DFT results

Q: What does SevenNet-0 (machine-learned potential) give for Mg2Ir3Sb (space group P-3m1)?
A: The minimum optical phonon frequency ω$_{min}$ at the Γ point (imaginary modes negative) is 62.90 cm-1.